Relaxed structures from a DFT study of Sb on Al's site at the Sb core of the 90° Shockley partial in AlSb (F-43m)

They can include metastable forms and reference structures, such as a clean host or a free molecule. Learned potentials proposed many of the starting structures, and made any amorphous part.

The defect in the dipole's cell (Al287Sb289), relaxed in r2SCAN:
576
Lattice="21.3824 -21.4636 0.0156 23.9224 21.4636 -0.0279 0 0 17.4789" pbc="T T T"
Sb 11.952 -11.203 0.009
Sb 27.098 -11.144 0.002
Al 22.083 -10.293 0.004
Sb 22.125 -7.614 0.009
Sb 29.644 -7.593 0.005
Al 9.378 -6.671 0.011
Al 24.649 -6.709 0.008
Al 32.158 -6.72 0.022
Sb 39.515 -4.175 -0.007
Sb 9.287 -3.991 0.013
Sb 24.774 -4.032 0.012
Sb 32.26 -4.037 0.043
Al 4.185 -3.118 0.005
Al 19.794 -3.141 0.004
Al 27.295 -3.118 0.015
Sb 20.156 -0.478 0.001
Sb 27.582 -0.444 0.013
Al 1.246 0.455 0.011
Al 22.68 0.45 -0.006
Al 30.099 0.491 -0.001
Sb 38.526 3.016 -0.004
Sb 23.011 3.115 0.004
Sb 30.586 3.134 0.009
Sb 15.628 3.257 -0.006
Al 25.541 4.038 0.01
Al 18.122 4.069 0.004
Sb 18.2 6.723 0.007
Sb 25.677 6.713 0.002
Sb 33.284 6.673 0.029
Al 35.848 7.543 -0.008
Al 20.701 7.601 0.001
Al 28.207 7.614 0.01
Sb 13.213 10.255 -0.016
Sb 20.733 10.265 0.002
Sb 28.26 10.292 -0.003
Al 15.725 11.099 0.026
Al 23.232 11.179 -0.008
Al 30.793 11.186 0.007
Sb 23.199 13.854 -0.014
Sb 30.775 13.869 -0.011
Al 18.202 14.636 -0.009
Al 25.706 14.759 -0.018
Sb 3.795 -0.451 0.085
Al 8.664 0.436 0.058
Al 33.176 3.979 0.107
Sb 15.709 13.752 0.071
Al 34.783 -3.196 0.206
Al 15.098 0.667 0.317
Sb 35.457 -0.598 0.599
Al 12.73 0.661 1.406
Sb 13.329 -3.9 2.017
Al 13.267 -6.607 2.111
Sb 37.993 -0.711 2.075
Sb 31.335 -0.485 2.125
Al 42.778 0.455 2.112
Sb 11.931 3.169 2.057
Al 7.063 4.084 2.135
Al 9.473 7.642 2.12
Al 24.304 18.327 2.149
Sb 23.93 20.996 2.141
Sb 18.463 -18.341 2.168
Al 20.98 -17.431 2.181
Sb 20.86 -14.757 2.183
Sb 28.364 -14.718 2.167
Al 15.741 -13.907 2.186
Al 23.376 -13.86 2.185
Sb 15.745 -11.202 2.181
Sb 23.342 -11.185 2.185
Sb 30.832 -11.169 2.168
Al 18.287 -10.293 2.192
Al 25.852 -10.276 2.189
Al 33.351 -10.347 2.181
Al 10.695 -10.244 2.2
Sb 33.35 -7.698 2.187
Sb 18.333 -7.603 2.2
Sb 25.889 -7.604 2.19
Sb 10.714 -7.528 2.19
Al 20.877 -6.714 2.196
Al 28.402 -6.716 2.186
Sb 5.504 -3.991 2.197
Sb 21.009 -4.034 2.207
Sb 28.506 -4.04 2.188
Al 38.324 -3.336 2.208
Al 31.015 -3.157 2.203
Al 15.974 -3.078 2.162
Al 23.551 -3.124 2.199
Al 8.03 -3.041 2.236
Sb 23.845 -0.453 2.209
Al 19.04 0.432 2.225
Al 5.112 0.466 2.242
Al 26.374 0.481 2.196
Sb 4.604 3.12 2.175
Sb 19.288 3.105 2.192
Sb 26.791 3.139 2.198
Al 37.144 3.865 2.176
Al 21.795 4.015 2.196
Al 29.358 4.032 2.219
Al 14.376 4.146 2.15
Sb 37.121 6.59 2.168
Sb 21.923 6.688 2.188
Sb 29.479 6.714 2.196
Sb 14.445 6.789 2.185
Al 16.961 7.592 2.192
Al 24.432 7.611 2.189
Al 32.036 7.582 2.232
Sb 16.979 10.245 2.207
Sb 24.484 10.288 2.181
Sb 32.084 10.284 2.193
Al 19.478 11.136 2.188
Al 27.001 11.199 2.182
Sb 19.449 13.799 2.188
Sb 26.986 13.879 2.171
Al 21.932 14.732 2.17
Al 29.509 14.791 2.176
Sb 21.82 17.406 2.156
Al 35.849 -6.854 2.285
Sb 16.543 -0.456 2.26
Sb 34.496 3.012 2.269
Sb 35.84 -4.204 2.399
Sb 7.712 -0.368 2.406
Al 33.855 0.38 2.511
Sb 12.77 -0.408 3.939
Sb 14.511 -7.529 4.334
Al 12.169 -3.008 4.26
Sb 41.58 -0.47 4.293
Al 1.25 0.461 4.335
Al 30.122 0.456 4.281
Al 39.025 0.456 4.261
Sb 15.542 3.109 4.316
Sb 38.56 3.103 4.339
Al 41.099 4.023 4.326
Al 10.732 4.124 4.266
Sb 10.716 6.78 4.294
Sb 25.578 17.425 4.337
Al 20.582 18.321 4.343
Sb 22.244 -18.336 4.366
Al 24.746 -17.432 4.374
Sb 17.066 -14.762 4.364
Sb 24.624 -14.761 4.371
Al 19.596 -13.864 4.369
Al 27.124 -13.862 4.368
Sb 11.96 -11.194 4.378
Sb 19.568 -11.185 4.37
Sb 27.079 -11.195 4.37
Al 22.095 -10.29 4.372
Al 29.583 -10.32 4.359
Al 14.488 -10.24 4.357
Sb 29.584 -7.666 4.371
Sb 22.139 -7.613 4.373
Al 32.104 -6.88 4.373
Al 17.076 -6.668 4.383
Al 24.66 -6.704 4.374
Al 9.46 -6.547 4.38
Sb 32.108 -4.244 4.362
Sb 39.533 -4.146 4.413
Sb 17.173 -3.98 4.397
Sb 24.79 -4.029 4.375
Sb 9.49 -3.815 4.386
Al 4.158 -3.126 4.368
Al 19.763 -3.119 4.391
Al 27.312 -3.122 4.372
Sb 3.782 -0.457 4.36
Sb 27.604 -0.45 4.357
Al 15.269 0.423 4.417
Al 22.679 0.451 4.431
Sb 23.022 3.117 4.383
Sb 30.649 3.099 4.393
Sb 8.237 3.26 4.353
Al 18.046 3.994 4.367
Al 25.551 4.043 4.383
Sb 33.315 6.634 4.42
Sb 18.166 6.665 4.374
Sb 25.69 6.722 4.373
Al 13.211 7.646 4.365
Al 20.671 7.566 4.369
Al 28.222 7.632 4.374
Al 35.865 7.556 4.359
Sb 20.719 10.235 4.366
Sb 13.208 10.295 4.373
Sb 28.287 10.319 4.364
Al 15.732 11.099 4.395
Al 23.216 11.166 4.364
Al 30.824 11.236 4.367
Sb 15.726 13.747 4.429
Sb 23.19 13.841 4.354
Sb 30.843 13.939 4.354
Al 18.209 14.658 4.386
Al 25.693 14.752 4.351
Sb 20.13 -0.456 4.473
Al 33.279 3.923 4.467
Al 34.544 -3.312 4.568
Al 8.825 0.672 4.683
Sb 34.046 -0.686 5.046
Al 11.184 0.657 5.782
Sb 31.415 -0.648 6.332
Sb 11.905 3.171 6.434
Sb 18.462 -18.337 6.547
Al 15.797 -13.847 6.55
Sb 15.773 -11.158 6.538
Sb 30.833 -11.175 6.544
Al 13.264 -6.605 6.541
Sb 5.476 -4.02 6.545
Sb 13.318 -3.896 6.534
Al 30.987 -3.277 6.54
Al 38.25 -3.207 6.545
Sb 37.962 -0.521 6.451
Al 42.833 0.464 6.472
Al 14.397 4.041 6.512
Sb 14.428 6.71 6.535
Sb 37.191 6.695 6.542
Al 9.478 7.629 6.496
Sb 24.478 10.281 6.546
Al 26.995 11.19 6.543
Sb 19.466 13.769 6.549
Sb 26.974 13.866 6.534
Al 21.94 14.734 6.539
Al 29.495 14.77 6.53
Sb 21.84 17.412 6.525
Al 24.322 18.336 6.528
Sb 23.998 21.014 6.512
Al 20.982 -17.434 6.556
Sb 20.861 -14.757 6.558
Sb 28.359 -14.713 6.57
Al 23.378 -13.865 6.56
Sb 23.338 -11.189 6.56
Al 18.314 -10.274 6.554
Al 25.848 -10.287 6.554
Al 33.343 -10.321 6.576
Al 10.697 -10.24 6.561
Sb 33.342 -7.67 6.585
Sb 18.358 -7.594 6.552
Sb 25.876 -7.617 6.561
Sb 10.713 -7.528 6.562
Al 35.856 -6.859 6.622
Al 20.9 -6.708 6.56
Al 28.39 -6.747 6.56
Sb 28.47 -4.08 6.564
Sb 21.039 -4.033 6.559
Al 7.992 -3.065 6.551
Al 23.585 -3.122 6.567
Al 15.929 -3.046 6.604
Sb 23.953 -0.458 6.583
Sb 7.389 -0.444 6.646
Al 18.815 0.442 6.637
Al 4.897 0.457 6.589
Al 26.486 0.476 6.573
Sb 4.594 3.131 6.55
Sb 19.254 3.098 6.56
Sb 26.81 3.143 6.563
Al 21.773 4.006 6.556
Al 29.37 4.034 6.551
Al 37.28 4.009 6.558
Al 7.064 4.09 6.566
Sb 21.911 6.682 6.554
Sb 29.485 6.718 6.555
Al 16.939 7.564 6.557
Al 24.422 7.604 6.551
Al 32.036 7.602 6.572
Sb 16.972 10.222 6.572
Sb 32.083 10.299 6.552
Al 19.476 11.109 6.553
Sb 35.832 -4.208 6.685
Sb 34.739 3.078 6.651
Sb 16.207 -0.374 6.777
Al 35.518 0.491 6.914
Sb 11.15 -0.434 8.297
Al 11.804 -3.034 8.622
Al 39.18 0.435 8.593
Al 10.742 4.108 8.633
Sb 22.243 -18.336 8.746
Sb 17.069 -14.751 8.741
Sb 24.633 -14.753 8.747
Al 19.599 -13.854 8.746
Al 27.121 -13.811 8.743
Sb 19.568 -11.172 8.746
Sb 27.095 -11.147 8.743
Al 14.502 -10.266 8.729
Al 22.097 -10.28 8.747
Al 29.608 -10.272 8.73
Sb 14.546 -7.573 8.704
Sb 29.636 -7.603 8.746
Al 9.379 -6.669 8.75
Al 17.103 -6.697 8.74
Sb 39.518 -4.156 8.69
Sb 17.234 -4.021 8.737
Al 4.191 -3.115 8.747
Al 19.802 -3.135 8.746
Sb 20.166 -0.473 8.743
Sb 41.685 -0.477 8.672
Sb 27.817 -0.447 8.699
Al 22.695 0.451 8.734
Al 30.433 0.457 8.668
Sb 8.298 3.126 8.72
Sb 23.012 3.118 8.739
Sb 30.694 3.125 8.708
Sb 38.583 3.076 8.737
Sb 15.622 3.258 8.734
Al 25.542 4.041 8.733
Al 41.108 4.031 8.72
Al 18.115 4.073 8.745
Sb 18.196 6.726 8.747
Sb 25.676 6.716 8.736
Sb 33.322 6.666 8.746
Sb 10.708 6.762 8.68
Al 13.213 7.61 8.72
Al 20.698 7.599 8.74
Al 28.206 7.618 8.729
Al 35.872 7.578 8.725
Sb 13.21 10.264 8.734
Sb 20.735 10.261 8.74
Sb 28.261 10.296 8.729
Al 23.232 11.181 8.732
Al 30.792 11.194 8.731
Sb 23.204 13.855 8.725
Sb 30.775 13.876 8.723
Al 18.205 14.647 8.715
Al 25.71 14.762 8.723
Sb 25.604 17.437 8.714
Al 20.577 18.305 8.705
Al 24.743 -17.43 8.751
Sb 11.961 -11.176 8.751
Sb 22.142 -7.6 8.751
Al 24.669 -6.697 8.751
Al 32.149 -6.739 8.768
Sb 32.215 -4.059 8.77
Sb 9.286 -3.988 8.753
Sb 24.811 -4.017 8.756
Al 27.344 -3.106 8.753
Sb 3.808 -0.449 8.828
Al 8.659 0.439 8.8
Al 1.261 0.46 8.762
Al 33.298 3.963 8.772
Al 15.727 11.095 8.755
Sb 15.716 13.748 8.784
Al 34.748 -3.295 8.923
Al 15.087 0.669 9.056
Sb 35.312 -0.677 9.349
Al 12.721 0.661 10.151
Sb 37.927 -0.709 10.644
Sb 13.328 -3.898 10.757
Sb 11.929 3.17 10.798
Sb 18.477 -18.335 10.927
Al 20.992 -17.424 10.933
Sb 20.867 -14.75 10.931
Sb 28.364 -14.715 10.91
Al 15.755 -13.892 10.926
Al 23.383 -13.853 10.93
Sb 15.753 -11.19 10.923
Sb 23.351 -11.177 10.929
Sb 30.83 -11.164 10.913
Al 18.295 -10.284 10.932
Al 25.862 -10.266 10.933
Al 33.344 -10.336 10.933
Al 10.697 -10.236 10.94
Sb 33.341 -7.682 10.947
Sb 18.342 -7.595 10.941
Sb 25.905 -7.592 10.935
Sb 10.714 -7.522 10.932
Al 20.887 -6.708 10.936
Al 28.421 -6.699 10.933
Al 13.268 -6.604 10.854
Sb 5.505 -3.991 10.94
Sb 21.027 -4.027 10.945
Sb 28.546 -4.019 10.94
Al 38.301 -3.351 10.891
Al 15.973 -3.077 10.9
Al 23.574 -3.117 10.934
Sb 23.918 -0.449 10.917
Al 26.48 0.468 10.861
Al 42.817 0.466 10.878
Sb 4.605 3.121 10.918
Sb 19.286 3.109 10.929
Sb 26.807 3.136 10.904
Al 37.18 3.897 10.916
Al 21.793 4.018 10.929
Al 29.368 4.034 10.883
Al 7.064 4.086 10.879
Al 14.374 4.147 10.891
Sb 37.135 6.614 10.905
Sb 21.922 6.69 10.926
Sb 29.484 6.717 10.903
Sb 14.444 6.789 10.925
Al 9.473 7.645 10.863
Al 16.96 7.595 10.932
Al 24.431 7.612 10.922
Al 32.034 7.604 10.919
Sb 16.977 10.249 10.943
Sb 24.485 10.288 10.919
Sb 32.083 10.301 10.914
Al 19.478 11.133 10.921
Al 27.002 11.198 10.916
Sb 19.453 13.795 10.909
Sb 26.987 13.878 10.911
Al 21.935 14.73 10.908
Al 29.511 14.791 10.915
Sb 21.826 17.403 10.892
Al 24.309 18.327 10.893
Sb 23.955 20.999 10.9
Al 35.861 -6.906 11.009
Al 31.063 -3.134 10.964
Al 8.031 -3.041 10.978
Sb 16.538 -0.454 10.994
Sb 31.475 -0.463 10.953
Al 19.034 0.436 10.957
Al 5.117 0.467 10.99
Sb 34.525 3.094 11.013
Sb 35.851 -4.27 11.104
Sb 7.716 -0.367 11.15
Al 33.984 0.486 11.318
Sb 12.77 -0.41 12.68
Al 12.169 -3.009 13.001
Sb 41.533 -0.482 13.005
Al 38.935 0.371 12.969
Al 30.111 0.532 12.991
Al 10.732 4.124 13.008
Sb 10.717 6.78 13.034
Sb 22.254 -18.333 13.115
Al 24.754 -17.424 13.119
Sb 17.045 -14.787 13.108
Sb 24.634 -14.751 13.114
Al 19.581 -13.876 13.114
Al 27.134 -13.844 13.11
Sb 11.958 -11.198 13.12
Sb 19.562 -11.194 13.112
Sb 27.098 -11.171 13.113
Al 22.091 -10.293 13.114
Al 29.603 -10.28 13.103
Al 14.485 -10.245 13.099
Sb 22.141 -7.614 13.114
Sb 29.626 -7.612 13.12
Sb 14.51 -7.532 13.076
Al 32.142 -6.773 13.135
Al 17.074 -6.67 13.122
Al 24.664 -6.7 13.116
Al 9.459 -6.547 13.122
Sb 39.529 -4.162 13.097
Sb 32.202 -4.103 13.149
Sb 17.173 -3.98 13.133
Sb 24.804 -4.024 13.116
Sb 9.49 -3.815 13.128
Al 4.158 -3.129 13.112
Al 19.764 -3.118 13.122
Al 27.33 -3.114 13.116
Sb 3.788 -0.459 13.108
Sb 27.611 -0.438 13.089
Al 22.695 0.449 13.129
Al 1.261 0.463 13.09
Sb 38.531 3.034 13.077
Sb 15.544 3.108 13.054
Sb 23.028 3.116 13.109
Sb 30.586 3.165 13.106
Sb 8.238 3.26 13.095
Al 18.047 3.998 13.106
Al 25.559 4.037 13.098
Al 33.167 4.031 13.123
Al 41.075 3.995 13.078
Sb 18.166 6.67 13.114
Sb 25.693 6.717 13.101
Sb 33.283 6.71 13.132
Al 13.212 7.645 13.106
Al 20.672 7.569 13.109
Al 28.224 7.626 13.094
Al 35.857 7.55 13.094
Sb 20.717 10.239 13.105
Sb 13.209 10.293 13.113
Sb 28.288 10.314 13.096
Al 15.734 11.094 13.138
Al 23.217 11.163 13.103
Al 30.823 11.233 13.1
Sb 23.188 13.838 13.095
Sb 30.842 13.936 13.093
Al 18.21 14.644 13.102
Al 25.693 14.747 13.092
Sb 25.577 17.421 13.081
Al 20.575 18.315 13.071
Sb 20.14 -0.456 13.192
Al 15.269 0.422 13.154
Sb 15.726 13.739 13.175
Al 34.702 -3.28 13.3
Al 8.827 0.672 13.429
Sb 35.223 -0.635 13.479
Al 11.186 0.657 14.522
Sb 37.906 -0.663 15.167
Sb 31.108 -0.493 15.221
Al 42.789 0.448 15.197
Sb 11.907 3.171 15.173
Al 9.479 7.631 15.235
Sb 23.968 21.011 15.245
Sb 18.453 -18.349 15.288
Al 20.974 -17.437 15.296
Sb 20.857 -14.762 15.299
Sb 28.361 -14.71 15.309
Al 15.735 -13.919 15.29
Al 23.375 -13.863 15.3
Sb 15.741 -11.212 15.277
Sb 23.342 -11.185 15.3
Sb 30.833 -11.172 15.284
Al 18.286 -10.306 15.293
Al 25.853 -10.274 15.294
Al 33.341 -10.321 15.311
Al 10.694 -10.245 15.303
Sb 33.343 -7.668 15.325
Sb 18.341 -7.619 15.289
Sb 25.889 -7.601 15.302
Sb 10.712 -7.532 15.303
Al 20.884 -6.723 15.296
Al 28.404 -6.712 15.305
Al 13.262 -6.608 15.281
Sb 5.476 -4.027 15.287
Sb 21.024 -4.045 15.292
Sb 28.505 -4.036 15.315
Sb 13.318 -3.899 15.274
Al 38.29 -3.303 15.279
Al 31.029 -3.19 15.331
Al 7.99 -3.066 15.292
Al 23.567 -3.129 15.297
Al 15.93 -3.047 15.34
Sb 23.91 -0.463 15.302
Al 4.901 0.454 15.334
Al 26.425 0.485 15.288
Sb 4.599 3.13 15.292
Sb 19.261 3.097 15.295
Sb 26.784 3.146 15.298
Sb 34.453 3.146 15.346
Al 37.183 3.837 15.287
Al 14.401 4.038 15.251
Al 21.783 4.003 15.291
Al 7.067 4.092 15.306
Al 29.33 4.059 15.303
Sb 37.108 6.572 15.279
Sb 14.432 6.705 15.272
Sb 21.916 6.68 15.292
Sb 29.469 6.734 15.295
Al 16.941 7.566 15.3
Al 24.43 7.596 15.288
Al 32.017 7.615 15.32
Sb 16.971 10.225 15.32
Sb 24.479 10.274 15.285
Sb 32.076 10.308 15.296
Al 19.474 11.115 15.292
Al 26.998 11.18 15.282
Sb 19.455 13.777 15.286
Sb 26.974 13.858 15.274
Al 21.933 14.732 15.278
Al 29.495 14.762 15.273
Sb 21.825 17.408 15.261
Al 24.309 18.334 15.264
Al 35.859 -6.876 15.378
Sb 7.388 -0.445 15.388
Al 18.825 0.441 15.364
Sb 35.846 -4.236 15.47
Sb 16.215 -0.374 15.511
Sb 33.812 0.335 15.708
Sb 11.155 -0.434 17.035
Sb 14.54 -7.587 17.441
Al 11.804 -3.034 17.36
Sb 41.61 -0.491 17.377
Al 39.049 0.365 17.39
Al 41.06 3.996 17.446
Al 10.744 4.106 17.371
Sb 10.709 6.76 17.417
Sb 25.597 17.434 17.448
Al 20.568 18.301 17.445
Sb 22.243 -18.339 17.48
Al 24.742 -17.43 17.487
Sb 17.04 -14.783 17.477
Sb 24.634 -14.753 17.483
Al 19.575 -13.873 17.481
Al 27.122 -13.809 17.48
Sb 19.552 -11.19 17.483
Al 14.49 -10.284 17.466
Al 29.611 -10.265 17.467
Al 17.095 -6.706 17.477
Sb 17.227 -4.028 17.475
Sb 8.301 3.124 17.458
Al 13.216 7.603 17.454
